Relaxed structures from a DFT study of the reaction O-H* + O-WCl4* → (O)2WCl3* + HCl (later ligand exchange; following O-H* + WCl5 → O-WCl4* + HCl; the grafted W is bonded to one O and one OH of the surface) on amorphous InGaZnO4 with 6.9 OH per nm²

They can include metastable forms and reference structures, such as a clean host or a free molecule. Learned potentials proposed many of the starting structures, and made any amorphous part.

A slab (Cl4Ga12H13In12O55WZn12, net moment 1 μB), relaxed in r2SCAN+rVV10 with the first 49 atoms held:
109
Lattice="10.829 0 0 0.3179 10.7511 0 0 0 25" pbc="T T F"
H 6.159 1.301 6.038
H 9.985 6.903 6
O 6.706 1.677 6.732
H 1.831 8.44 6.737
O 10.09 6.826 6.95
O 8.868 9.608 7.05
H 6.772 5.285 7.134
O 2.513 8.651 7.381
H 3.297 10.146 7.561
Zn 3.717 7.121 7.902
Zn 6.086 3.032 8.03
O 6.423 4.947 7.963
O 2.601 5.678 8.016
In 7.698 0.346 8.124
Zn 0.766 6.134 8.088
Ga 9.493 8.29 8.071
O 3.888 10.652 8.162
O 5.386 7.717 8.442
O 4.489 2.702 9.114
O 0.259 7.92 9.051
O 1.716 3.176 9.243
Zn 1.709 9.127 9.236
Ga 4.83 9.322 9.173
O 7.258 2.042 9.269
In 2.622 1.39 9.402
H 9.552 5.044 9.396
O 10.501 5.272 9.447
O 6.345 10.305 9.376
O 8.415 7.617 9.45
In 3.377 4.463 9.578
In 6.727 6.307 9.645
O 9.246 10.389 9.787
O 0.994 0.127 9.881
O 3.435 8.629 10.243
In 5.629 1.426 10.6
O 8.09 4.944 10.619
O 4.987 5.459 10.582
Ga 10.218 0.599 10.681
O 9.913 2.411 10.734
Zn 8.079 2.971 10.749
In 10.23 7.105 10.838
In 7.68 9.351 10.783
In 0.573 3.853 10.89
O 3.678 0.929 11.12
O 2.184 5.177 11.183
Zn 4.381 7.154 11.381
O 6.287 7.765 11.385
O 6.467 2.804 11.964
Zn 2.419 8.977 11.968
O 6.619 0.101 11.939
O 0.575 8.462 11.947
O 1.566 2.409 12.15
O 10.397 5.538 12.203
Zn 5.707 4.572 12.262
O 10.018 0.307 12.525
Ga 8.688 4.972 12.452
O 8.785 8.317 12.479
Ga 2.94 1.197 12.898
O 3.289 7.273 12.943
Ga 7.124 7.542 13.052
O 8.909 3.277 13.181
O 7.176 5.724 13.199
Ga 10.308 9.323 13.169
In 2.409 5.34 13.257
O 3.048 10.094 13.338
In 10.755 2.133 13.419
O 4.248 4.383 13.514
In 6.629 1.303 13.559
O 4.514 1.557 13.95
Zn 4.188 8.607 14.108
O 6.12 8.676 14.071
O 1.665 1.378 14.454
O 1.064 4.328 14.544
Ga 4.78 3.199 14.797
O 7.701 0.075 14.872
O 10.871 9.553 14.924
O 6.649 2.936 15.01
Ga 8.439 3.393 15.016
Zn 1.967 10.27 15.221
O 9.843 2.197 15.405
O 9.108 5.026 15.421
Ga 7.15 9.341 15.436
Zn 9.407 0.397 15.81
Cl 4.95 6.335 15.755
Ga 0.176 5.317 15.893
O 1.874 6.52 15.858
O 8.256 8.024 15.909
O 3.346 8.92 15.851
In 1.565 2.6 16.1
O 3.657 3.171 16.278
H 5.133 10.465 16.367
Ga 8.444 6.333 16.622
Zn 10.324 8.515 16.585
O 5.919 10.048 16.755
O 1.413 0.678 16.893
H 3.76 3.908 16.915
O 10.266 6.659 16.932
W 3.077 7.328 16.865
O 0.593 4.031 17.248
H 5.539 9.363 17.417
O 9.769 10.176 17.453
H 1.186 0.372 17.776
O 7.369 5.55 17.79
H 1.179 4.457 17.907
H 6.578 6.058 17.999
H 8.997 10.169 18.024
Cl 1.529 8.535 18.187
Cl 3.073 5.404 18.421
Cl 4.799 8.102 18.538

A slab (Cl4Ga12H13In12O55WZn12, net moment 1 μB), relaxed in r2SCAN+rVV10 with the first 49 atoms held:
109
Lattice="10.829 0 0 0.3179 10.7511 0 0 0 25" pbc="T T F"
H 6.159 1.301 6.038
H 9.985 6.903 6
O 6.706 1.677 6.732
H 1.831 8.44 6.737
O 10.09 6.826 6.95
O 8.868 9.608 7.05
H 6.772 5.285 7.134
O 2.513 8.651 7.381
H 3.297 10.146 7.561
Zn 3.717 7.121 7.902
Zn 6.086 3.032 8.03
O 6.423 4.947 7.963
O 2.601 5.678 8.016
In 7.698 0.346 8.124
Zn 0.766 6.134 8.088
Ga 9.493 8.29 8.071
O 3.888 10.652 8.162
O 5.386 7.717 8.442
O 4.489 2.702 9.114
O 0.259 7.92 9.051
O 1.716 3.176 9.243
Zn 1.709 9.127 9.236
Ga 4.83 9.322 9.173
O 7.258 2.042 9.269
In 2.622 1.39 9.402
H 9.552 5.044 9.396
O 10.501 5.272 9.447
O 6.345 10.305 9.376
O 8.415 7.617 9.45
In 3.377 4.463 9.578
In 6.727 6.307 9.645
O 9.246 10.389 9.787
O 0.994 0.127 9.881
O 3.435 8.629 10.243
In 5.629 1.426 10.6
O 8.09 4.944 10.619
O 4.987 5.459 10.582
Ga 10.218 0.599 10.681
O 9.913 2.411 10.734
Zn 8.079 2.971 10.749
In 10.23 7.105 10.838
In 7.68 9.351 10.783
In 0.573 3.853 10.89
O 3.678 0.929 11.12
O 2.184 5.177 11.183
Zn 4.381 7.154 11.381
O 6.287 7.765 11.385
O 6.467 2.804 11.964
Zn 2.419 8.977 11.968
O 6.618 0.101 11.94
O 0.574 8.466 11.942
O 1.566 2.407 12.147
O 10.397 5.537 12.201
Zn 5.707 4.572 12.262
O 10.017 0.308 12.525
Ga 8.688 4.971 12.452
O 8.784 8.318 12.479
Ga 2.94 1.198 12.898
O 3.29 7.273 12.942
Ga 7.124 7.543 13.052
O 8.909 3.276 13.182
O 7.176 5.724 13.197
Ga 10.308 9.323 13.169
In 2.408 5.34 13.258
O 3.049 10.094 13.337
In 10.757 2.134 13.42
O 4.247 4.38 13.511
In 6.63 1.304 13.558
O 4.515 1.56 13.949
Zn 4.188 8.608 14.107
O 6.12 8.676 14.072
O 1.664 1.376 14.454
O 1.06 4.325 14.541
Ga 4.781 3.202 14.798
O 7.701 0.073 14.868
O 10.871 9.553 14.924
O 6.65 2.936 15.009
Ga 8.439 3.393 15.018
Zn 1.967 10.269 15.222
O 9.843 2.195 15.405
O 9.107 5.026 15.422
Ga 7.15 9.34 15.438
Zn 9.405 0.394 15.806
Cl 4.952 6.333 15.754
O 3.341 8.913 15.847
Ga 0.176 5.316 15.893
O 1.875 6.511 15.856
O 8.259 8.027 15.915
In 1.566 2.598 16.101
O 3.658 3.168 16.279
H 5.17 10.529 16.384
Ga 8.445 6.333 16.624
Zn 10.325 8.515 16.587
O 5.931 10.059 16.761
O 1.43 0.676 16.896
H 3.761 3.906 16.916
O 10.266 6.658 16.931
W 3.077 7.323 16.862
O 0.594 4.029 17.248
H 5.525 9.377 17.411
O 9.774 10.18 17.452
H 1.179 0.371 17.773
O 7.371 5.547 17.791
H 1.179 4.456 17.906
H 6.579 6.056 18
H 9.004 10.173 18.025
Cl 1.531 8.533 18.184
Cl 3.075 5.401 18.425
Cl 4.8 8.106 18.529

A slab (Cl4Ga12H13In12O55WZn12, net moment 1 μB), relaxed in r2SCAN+rVV10 with the first 49 atoms held:
109
Lattice="10.829 0 0 0.3179 10.7511 0 0 0 25" pbc="T T F"
H 6.159 1.301 6.038
H 9.985 6.903 6
O 6.706 1.677 6.732
H 1.831 8.44 6.737
O 10.09 6.826 6.95
O 8.868 9.608 7.05
H 6.772 5.285 7.134
O 2.513 8.651 7.381
H 3.297 10.146 7.561
Zn 3.717 7.121 7.902
Zn 6.086 3.032 8.03
O 6.423 4.947 7.963
O 2.601 5.678 8.016
In 7.698 0.346 8.124
Zn 0.766 6.134 8.088
Ga 9.493 8.29 8.071
O 3.888 10.652 8.162
O 5.386 7.717 8.442
O 4.489 2.702 9.114
O 0.259 7.92 9.051
O 1.716 3.176 9.243
Zn 1.709 9.127 9.236
Ga 4.83 9.322 9.173
O 7.258 2.042 9.269
In 2.622 1.39 9.402
H 9.552 5.044 9.396
O 10.501 5.272 9.447
O 6.345 10.305 9.376
O 8.415 7.617 9.45
In 3.377 4.463 9.578
In 6.727 6.307 9.645
O 9.246 10.389 9.787
O 0.994 0.127 9.881
O 3.435 8.629 10.243
In 5.629 1.426 10.6
O 8.09 4.944 10.619
O 4.987 5.459 10.582
Ga 10.218 0.599 10.681
O 9.913 2.411 10.734
Zn 8.079 2.971 10.749
In 10.23 7.105 10.838
In 7.68 9.351 10.783
In 0.573 3.853 10.89
O 3.678 0.929 11.12
O 2.184 5.177 11.183
Zn 4.381 7.154 11.381
O 6.287 7.765 11.385
O 6.467 2.804 11.964
Zn 2.419 8.977 11.968
O 6.619 0.101 11.939
O 0.575 8.463 11.945
O 1.566 2.409 12.149
O 10.396 5.538 12.202
Zn 5.707 4.572 12.263
O 10.018 0.306 12.525
Ga 8.687 4.971 12.453
O 8.785 8.317 12.478
Ga 2.941 1.198 12.898
O 3.29 7.274 12.943
Ga 7.124 7.543 13.053
O 8.908 3.276 13.181
O 7.176 5.724 13.2
Ga 10.307 9.322 13.17
In 2.41 5.34 13.257
O 3.048 10.095 13.336
In 10.755 2.132 13.417
O 4.248 4.38 13.513
In 6.634 1.305 13.558
O 4.517 1.555 13.952
Zn 4.189 8.609 14.108
O 6.12 8.68 14.069
O 1.666 1.378 14.453
O 1.065 4.33 14.546
Ga 4.78 3.198 14.798
O 7.709 0.079 14.869
O 10.871 9.552 14.924
O 6.649 2.936 15.012
Ga 8.44 3.393 15.017
Zn 1.966 10.27 15.218
O 9.846 2.199 15.405
O 9.109 5.025 15.419
Ga 7.157 9.344 15.43
Cl 4.945 6.338 15.75
Zn 9.416 0.399 15.816
O 3.341 8.922 15.849
Ga 0.176 5.319 15.895
O 1.869 6.521 15.86
O 8.257 8.02 15.894
In 1.56 2.602 16.097
O 3.656 3.166 16.28
H 5.175 10.523 16.377
Ga 8.442 6.332 16.617
Zn 10.323 8.514 16.584
O 5.937 10.058 16.757
O 1.381 0.679 16.886
H 3.759 3.904 16.916
O 10.262 6.658 16.935
W 3.074 7.331 16.862
O 0.595 4.033 17.25
H 5.531 9.375 17.406
O 9.754 10.169 17.453
H 1.186 0.372 17.776
O 7.365 5.548 17.783
H 1.183 4.459 17.907
H 6.573 6.056 17.989
H 8.973 10.157 18.012
Cl 1.526 8.537 18.186
Cl 3.077 5.408 18.421
Cl 4.797 8.113 18.529

A slab (Cl4Ga12H13In12O55WZn12, net moment 1 μB), relaxed in r2SCAN+rVV10 with the first 49 atoms held:
109
Lattice="10.829 0 0 0.3179 10.7511 0 0 0 25" pbc="T T F"
H 6.159 1.301 6.038
H 9.985 6.903 6
O 6.706 1.677 6.732
H 1.832 8.44 6.737
O 10.09 6.826 6.95
O 8.868 9.608 7.05
H 6.772 5.285 7.134
O 2.513 8.651 7.381
H 3.297 10.146 7.561
Zn 3.717 7.121 7.902
Zn 6.086 3.032 8.03
O 6.423 4.947 7.963
O 2.601 5.678 8.016
In 7.698 0.346 8.124
Zn 0.766 6.134 8.088
Ga 9.493 8.29 8.071
O 3.888 10.652 8.162
O 5.386 7.717 8.442
O 4.489 2.702 9.114
O 0.259 7.92 9.051
O 1.716 3.176 9.243
Zn 1.709 9.127 9.236
Ga 4.83 9.322 9.173
O 7.258 2.042 9.269
In 2.622 1.39 9.402
H 9.552 5.044 9.396
O 10.501 5.272 9.447
O 8.415 7.617 9.45
O 6.345 10.305 9.376
In 3.377 4.463 9.578
In 6.727 6.307 9.645
O 9.246 10.39 9.787
O 0.994 0.127 9.881
O 3.435 8.628 10.243
In 5.629 1.426 10.6
O 8.09 4.944 10.619
O 4.987 5.459 10.582
Ga 10.218 0.599 10.681
O 9.913 2.411 10.734
Zn 8.079 2.971 10.749
In 10.23 7.105 10.838
In 7.68 9.351 10.783
In 0.573 3.853 10.89
O 3.678 0.929 11.12
O 2.184 5.177 11.183
Zn 4.381 7.154 11.381
O 6.286 7.765 11.385
O 6.467 2.804 11.964
Zn 2.419 8.978 11.968
O 6.667 0.144 11.893
O 0.605 8.427 11.961
O 1.545 2.413 12.147
O 10.392 5.525 12.21
Zn 5.714 4.585 12.27
Ga 8.665 4.983 12.436
O 8.826 8.319 12.384
O 10.053 0.29 12.518
Ga 2.915 1.233 12.859
O 3.294 7.303 12.96
Ga 10.301 9.299 13.144
O 8.925 3.305 13.223
In 2.405 5.388 13.248
O 7.159 5.721 13.18
Ga 7.19 7.582 13.189
In 10.722 2.111 13.404
O 2.994 10.131 13.35
In 6.558 1.25 13.556
O 4.257 4.468 13.572
O 4.464 1.601 13.891
O 6.057 8.875 13.912
Zn 4.206 8.673 14.034
O 1.655 1.45 14.455
O 1.081 4.379 14.568
O 7.772 0.035 14.719
Ga 4.748 3.199 14.783
O 10.972 9.602 14.874
O 6.596 2.873 15.034
Ga 8.378 3.303 15.023
O 8.058 7.779 15.038
Zn 2.027 10.345 15.149
O 9.834 2.157 15.431
Ga 7.144 9.359 15.378
O 8.968 4.89 15.645
Zn 9.391 0.338 15.755
Ga 10.853 5.207 15.817
O 2.162 6.722 15.817
Cl 5.161 6.295 15.991
O 3.59 9.03 15.951
In 1.547 2.599 16.122
O 3.631 3.165 16.284
H 4.464 9.483 16.274
Ga 8.462 6.569 16.352
O 10.324 6.787 16.495
Zn 10.77 8.59 16.553
O 5.913 9.906 16.606
O 1.296 0.642 16.891
H 3.763 3.891 16.921
W 3.276 7.277 17.019
O 9.263 9.741 17.079
O 0.559 4.051 17.249
H 6.015 9.548 17.498
H 1.578 0.321 17.753
H 1.154 4.518 17.868
O 7.744 6.719 17.969
H 6.784 6.776 17.989
H 9.145 9.936 18.013
Cl 1.527 8.519 18.235
Cl 3.051 5.38 18.472
Cl 4.682 8.189 18.771

A slab (Cl4Ga12H13In12O55WZn12, net moment 1 μB), relaxed in r2SCAN+rVV10 with the first 49 atoms held:
109
Lattice="10.829 0 0 0.3179 10.7511 0 0 0 27.5" pbc="T T F"
H 6.159 1.301 6.038
H 9.985 6.903 6
O 6.706 1.677 6.732
H 1.832 8.44 6.737
O 10.09 6.826 6.95
O 8.868 9.608 7.05
H 6.772 5.285 7.134
O 2.513 8.651 7.381
H 3.297 10.146 7.561
Zn 3.717 7.121 7.902
Zn 6.086 3.032 8.03
O 6.423 4.947 7.963
O 2.601 5.678 8.016
In 7.698 0.346 8.124
Zn 0.766 6.134 8.088
Ga 9.493 8.29 8.071
O 3.888 10.652 8.162
O 5.386 7.717 8.442
O 4.489 2.702 9.114
O 0.259 7.92 9.051
O 1.716 3.176 9.243
Zn 1.709 9.127 9.236
Ga 4.83 9.322 9.173
O 7.258 2.042 9.269
In 2.622 1.39 9.402
H 9.552 5.044 9.396
O 10.501 5.272 9.447
O 8.415 7.617 9.45
O 6.345 10.305 9.376
In 3.377 4.463 9.578
In 6.727 6.307 9.645
O 9.246 10.39 9.787
O 0.994 0.127 9.881
O 3.435 8.628 10.243
In 5.629 1.426 10.6
O 8.09 4.944 10.619
O 4.987 5.459 10.582
Ga 10.218 0.599 10.681
O 9.913 2.411 10.734
Zn 8.079 2.971 10.749
In 10.23 7.105 10.838
In 7.68 9.351 10.783
In 0.573 3.853 10.89
O 3.678 0.929 11.12
O 2.184 5.177 11.183
Zn 4.381 7.154 11.381
O 6.286 7.765 11.385
O 6.467 2.804 11.964
Zn 2.419 8.978 11.968
O 6.667 0.144 11.893
O 0.605 8.428 11.962
O 1.545 2.414 12.147
O 10.392 5.524 12.21
Zn 5.714 4.586 12.27
Ga 8.666 4.983 12.436
O 8.825 8.319 12.384
O 10.053 0.29 12.517
Ga 2.916 1.233 12.859
O 3.294 7.303 12.96
Ga 10.301 9.299 13.145
O 8.925 3.305 13.223
In 2.406 5.387 13.247
O 7.16 5.721 13.181
Ga 7.19 7.582 13.189
In 10.721 2.11 13.404
O 2.993 10.131 13.35
In 6.56 1.252 13.556
O 4.257 4.467 13.572
O 4.465 1.601 13.89
O 6.056 8.874 13.912
Zn 4.206 8.674 14.034
O 1.655 1.451 14.455
O 1.083 4.382 14.571
O 7.774 0.035 14.718
Ga 4.748 3.198 14.784
O 10.972 9.602 14.874
O 6.596 2.874 15.034
Ga 8.379 3.305 15.023
O 8.058 7.78 15.04
Zn 2.026 10.346 15.149
O 9.835 2.158 15.432
Ga 7.142 9.36 15.376
O 8.969 4.893 15.644
Zn 9.391 0.34 15.757
Ga 10.854 5.21 15.819
O 2.159 6.727 15.822
Cl 5.158 6.297 15.99
O 3.59 9.032 15.951
In 1.545 2.602 16.122
O 3.63 3.166 16.284
H 4.461 9.486 16.275
Ga 8.461 6.57 16.354
O 10.322 6.789 16.499
Zn 10.771 8.591 16.555
O 5.914 9.911 16.604
O 1.294 0.644 16.89
H 3.763 3.892 16.921
W 3.277 7.28 17.022
O 9.266 9.745 17.083
O 0.558 4.053 17.25
H 6.017 9.558 17.498
H 1.574 0.324 17.753
H 1.151 4.518 17.871
O 7.742 6.713 17.971
H 6.783 6.776 17.99
H 9.152 9.941 18.017
Cl 1.528 8.522 18.238
Cl 3.053 5.382 18.473
Cl 4.685 8.193 18.772

A slab (Cl4Ga12H13In12O55WZn12, net moment 1 μB), relaxed in r2SCAN+rVV10 with the first 49 atoms held:
109
Lattice="10.829 0 0 0.3179 10.7511 0 0 0 27.5" pbc="T T F"
H 6.159 1.301 6.038
H 9.985 6.903 6
O 6.706 1.677 6.732
H 1.832 8.44 6.737
O 10.09 6.826 6.95
O 8.868 9.608 7.05
H 6.772 5.285 7.134
O 2.513 8.651 7.381
H 3.297 10.146 7.561
Zn 3.717 7.121 7.902
Zn 6.086 3.032 8.03
O 6.423 4.947 7.963
O 2.601 5.678 8.016
In 7.698 0.346 8.124
Zn 0.766 6.134 8.088
Ga 9.493 8.29 8.071
O 3.888 10.652 8.162
O 5.386 7.717 8.442
O 4.489 2.702 9.114
O 0.259 7.92 9.051
O 1.716 3.176 9.243
Zn 1.709 9.127 9.236
Ga 4.83 9.322 9.173
O 7.258 2.042 9.269
In 2.622 1.39 9.402
H 9.552 5.044 9.396
O 10.501 5.272 9.447
O 8.415 7.617 9.45
O 6.345 10.305 9.376
In 3.377 4.463 9.578
In 6.727 6.307 9.645
O 9.246 10.39 9.787
O 0.994 0.127 9.881
O 3.435 8.628 10.243
In 5.629 1.426 10.6
O 8.09 4.944 10.619
O 4.987 5.459 10.582
Ga 10.218 0.599 10.681
O 9.913 2.411 10.734
Zn 8.079 2.971 10.749
In 10.23 7.105 10.838
In 7.68 9.351 10.783
In 0.573 3.853 10.89
O 3.678 0.929 11.12
O 2.184 5.177 11.183
Zn 4.381 7.154 11.381
O 6.286 7.765 11.385
O 6.467 2.804 11.964
Zn 2.419 8.978 11.968
O 6.655 0.132 11.918
O 0.606 8.436 11.941
O 1.559 2.414 12.154
O 10.389 5.529 12.207
Zn 5.708 4.584 12.274
Ga 8.667 4.976 12.434
O 8.821 8.332 12.358
O 10.032 0.306 12.522
Ga 2.921 1.213 12.871
O 3.282 7.273 12.958
Ga 10.31 9.302 13.12
O 8.923 3.31 13.238
In 2.396 5.344 13.245
O 7.16 5.715 13.184
Ga 7.178 7.574 13.156
O 3.023 10.115 13.337
In 10.743 2.133 13.419
In 6.555 1.287 13.555
O 4.257 4.455 13.572
O 4.467 1.602 13.911
O 6.027 8.842 13.979
Zn 4.159 8.621 14.117
O 1.653 1.397 14.463
O 1.028 4.307 14.518
Ga 4.74 3.205 14.805
O 7.662 0.116 14.872
O 8.141 7.768 14.927
O 10.935 9.601 14.852
O 6.601 2.912 15.036
Ga 8.4 3.309 15.044
Zn 2.029 10.284 15.156
Ga 7.2 9.311 15.329
O 9.842 2.142 15.432
Zn 9.407 0.335 15.764
O 9.031 4.837 15.761
Ga 0.198 5.246 15.884
Cl 5.11 6.358 15.909
O 3.296 8.832 15.881
O 2.025 6.339 16.023
In 1.535 2.544 16.133
Ga 8.528 6.544 16.224
O 3.617 3.147 16.292
O 10.331 6.819 16.449
Zn 10.833 8.61 16.554
O 1.258 0.598 16.906
H 3.715 3.867 16.952
W 3.186 7.269 16.957
O 6.663 9.242 17.129
O 9.374 9.763 17.116
O 0.663 4.044 17.291
H 5.719 9.174 17.391
H 7.078 8.337 17.5
H 1.534 0.285 17.773
O 7.646 7.03 17.757
H 1.344 4.461 17.868
H 6.892 6.482 18.001
H 9.246 9.989 18.039
Cl 1.472 8.427 18.282
Cl 3.19 5.268 18.518
Cl 4.547 8.151 18.771

A slab (Cl3Ga12H12In12O55WZn12, net moment 1 μB), relaxed in r2SCAN+rVV10 with the first 49 atoms held:
107
Lattice="10.829 0 0 0.3179 10.7511 0 0 0 27.5" pbc="T T F"
H 6.159 1.301 6.038
H 9.985 6.903 6
O 6.706 1.677 6.732
H 1.832 8.44 6.737
O 10.09 6.826 6.95
O 8.868 9.608 7.05
H 6.772 5.285 7.134
O 2.513 8.651 7.381
H 3.297 10.146 7.561
Zn 3.717 7.121 7.902
Zn 6.086 3.032 8.03
O 6.423 4.947 7.963
O 2.601 5.678 8.016
In 7.698 0.346 8.124
Zn 0.766 6.134 8.088
Ga 9.493 8.29 8.071
O 3.888 10.652 8.162
O 5.386 7.717 8.442
O 4.489 2.702 9.114
O 0.259 7.92 9.051
O 1.716 3.176 9.243
Zn 1.709 9.127 9.236
Ga 4.83 9.322 9.173
O 7.258 2.042 9.269
In 2.622 1.39 9.402
H 9.552 5.044 9.396
O 10.501 5.272 9.447
O 8.415 7.617 9.45
O 6.345 10.305 9.376
In 3.377 4.463 9.578
In 6.727 6.307 9.645
O 9.246 10.39 9.787
O 0.994 0.127 9.881
O 3.435 8.628 10.243
In 5.629 1.426 10.6
O 8.09 4.944 10.619
O 4.987 5.459 10.582
Ga 10.218 0.599 10.681
O 9.913 2.411 10.734
Zn 8.079 2.971 10.749
In 10.23 7.105 10.838
In 7.68 9.351 10.783
In 0.573 3.853 10.89
O 3.678 0.929 11.12
O 2.184 5.177 11.183
Zn 4.381 7.154 11.381
O 6.286 7.765 11.385
O 6.467 2.804 11.964
Zn 2.419 8.978 11.968
O 6.416 0.002 11.949
O 0.569 8.473 11.968
Zn 5.449 4.367 12.122
O 1.552 2.399 12.164
O 10.454 5.532 12.211
Ga 8.745 4.949 12.414
O 8.78 8.309 12.406
O 9.983 0.315 12.511
Ga 2.915 1.223 12.886
O 3.323 7.348 12.995
Ga 7.127 7.622 13.013
Ga 10.227 9.337 13.115
In 2.411 5.422 13.236
O 8.987 3.33 13.267
In 10.734 2.09 13.425
O 3.067 10.104 13.391
O 7.535 5.859 13.489
In 6.341 1.088 13.642
O 4.348 4.646 13.634
O 4.385 1.837 13.939
Zn 4.217 8.746 14.29
O 6.07 8.05 14.394
O 1.563 1.326 14.462
O 7.874 10.384 14.502
O 1.166 4.254 14.569
Ga 4.962 3.443 14.886
O 10.665 9.515 14.912
O 6.679 2.683 15.046
Ga 8.431 3.144 15.045
Zn 1.785 10.257 15.164
O 9.732 1.917 15.416
Ga 7.558 6.02 15.402
Zn 9.028 0.177 15.684
Ga 6.998 9.22 15.673
O 8.97 4.803 15.755
Ga 10.839 4.926 15.824
O 2.507 8.478 15.755
O 5.992 5.203 15.921
H 5.284 5.865 15.92
O 5.22 9.817 15.85
O 8.164 7.648 15.953
In 1.893 2.491 16.092
O 0.507 6.666 16.224
Zn 9.988 8.176 16.223
O 3.819 3.308 16.384
O 3.212 5.977 16.434
H 4.847 10.295 16.599
H 3.741 4.2 16.766
O 2.036 0.55 16.875
W 2.196 7.237 17.004
O 8.089 10.151 17.025
O 0.571 3.739 17.188
H 1.728 0.266 17.741
H 8.303 9.805 17.896
H 0.909 4.249 17.956
Cl 0.272 9.036 18.026
Cl 3.602 8.308 18.504
Cl 1.459 6.009 18.987

A slab (Cl3Ga12H12In12O55WZn12, net moment 1 μB), relaxed in r2SCAN+rVV10 with the first 49 atoms held:
107
Lattice="10.829 0 0 0.3179 10.7511 0 0 0 27.5" pbc="T T F"
H 6.159 1.301 6.038
H 9.985 6.903 6
O 6.706 1.677 6.732
H 1.832 8.44 6.737
O 10.09 6.826 6.95
O 8.868 9.608 7.05
H 6.772 5.285 7.134
O 2.513 8.651 7.381
H 3.297 10.146 7.561
Zn 3.717 7.121 7.902
Zn 6.086 3.032 8.03
O 6.423 4.947 7.963
O 2.601 5.678 8.016
In 7.698 0.346 8.124
Zn 0.766 6.134 8.088
Ga 9.493 8.29 8.071
O 3.888 10.652 8.162
O 5.386 7.717 8.442
O 4.489 2.702 9.114
O 0.259 7.92 9.051
O 1.716 3.176 9.243
Zn 1.709 9.127 9.236
Ga 4.83 9.322 9.173
O 7.258 2.042 9.269
In 2.622 1.39 9.402
H 9.552 5.044 9.396
O 10.501 5.272 9.447
O 8.415 7.617 9.45
O 6.345 10.305 9.376
In 3.377 4.463 9.578
In 6.727 6.307 9.645
O 9.246 10.39 9.787
O 0.994 0.127 9.881
O 3.435 8.628 10.243
In 5.629 1.426 10.6
O 8.09 4.944 10.619
O 4.987 5.459 10.582
Ga 10.218 0.599 10.681
O 9.913 2.411 10.734
Zn 8.079 2.971 10.749
In 10.23 7.105 10.838
In 7.68 9.351 10.783
In 0.573 3.853 10.89
O 3.678 0.929 11.12
O 2.184 5.177 11.183
Zn 4.381 7.154 11.381
O 6.286 7.765 11.385
O 6.467 2.804 11.964
Zn 2.419 8.978 11.968
O 6.433 0.009 11.95
O 0.572 8.466 11.974
Zn 5.449 4.369 12.126
O 1.559 2.404 12.158
O 10.446 5.534 12.212
Ga 8.736 4.954 12.411
O 8.778 8.313 12.417
O 9.991 0.309 12.518
Ga 2.916 1.222 12.889
O 3.317 7.345 12.991
Ga 7.124 7.623 13.012
Ga 10.239 9.325 13.131
In 2.406 5.424 13.238
O 8.978 3.329 13.253
In 10.74 2.103 13.411
O 3.065 10.105 13.395
O 7.501 5.849 13.476
In 6.343 1.101 13.636
O 4.334 4.632 13.63
O 4.388 1.829 13.936
Zn 4.199 8.746 14.296
O 6.046 8.091 14.362
O 1.569 1.338 14.457
O 7.85 10.403 14.542
O 1.132 4.278 14.563
Ga 4.941 3.433 14.891
O 10.655 9.515 14.935
Ga 8.428 3.156 15.031
O 6.676 2.691 15.05
Zn 1.763 10.273 15.177
O 9.753 1.956 15.413
Ga 7.528 5.997 15.39
Zn 9.054 0.221 15.619
O 8.951 4.81 15.746
O 2.522 8.501 15.743
Ga 7.004 9.189 15.673
Ga 10.818 4.974 15.82
O 5.955 5.197 15.916
H 5.248 5.86 15.903
O 8.136 7.622 15.913
O 5.268 9.805 15.958
In 1.833 2.513 16.096
O 3.144 5.963 16.326
O 0.462 6.713 16.256
O 3.782 3.297 16.379
Zn 9.902 8.289 16.37
H 3.707 4.189 16.758
H 4.889 10.058 16.807
O 1.904 0.579 16.894
W 2.183 7.238 16.966
O 8.37 9.949 17.001
O 0.531 3.78 17.186
H 1.573 0.293 17.751
H 0.9 4.291 17.941
H 8.347 10.047 17.957
Cl 0.413 8.971 18.114
Cl 3.708 8.228 18.436
Cl 1.578 5.948 18.971
